Calculated properties

Task: estimate the r2SCAN result for O vacancy in amorphous In–Sn–Zn–O with a cation ratio In:Sn:Zn of 3:1:2 (mean over sites, Fermi level at the conduction band minimum, against ½O2) (remark: a learned potential made the glass; not checked against measurements).
Answer: formation energy (charge +2) 2.03 eV

Q: What does HISS give for interstitial O near the interface of Al2SiO5 on GaN(0001) (1.3 Å into the amorphous Al2SiO5 from interface 2, the N face, (000-1), of GaN against Al2SiO5, bonded to 2 Al + 1 Si at charge +2, bonded to 3 Al at charge -2, Fermi level at the VBM of GaN, against O2 molecules) (remark: one site in one model; its depth differs with its charge; not checked against measurements)?
A: The formation energy (charge -1) is 2.68 eV.